DFT results

Na2BaMn(PO4)2 (P-3m1) | r²SCAN+U | swelling with the Na, against the emptied crystal 17.7 % | mean voltage for removing all the Na 3.20 V | mean binding energy of the Na 3.20 eV per atom | energy above rivals with all the Na removed -41 meV per atom | mean voltage of taking out all its Na 3.20 V